compound; symmetry; functional; remark; formation energy from the elements [eV/atom]
Re3Se4Cl; #2; PET-MAD-S 1.6+D3(BJ) (machine-learned potential); -; -0.58
K2Na3Ag3Se4; #8; PBE+D3; doubtful: it includes the strain energy of another functional's geometry; -0.75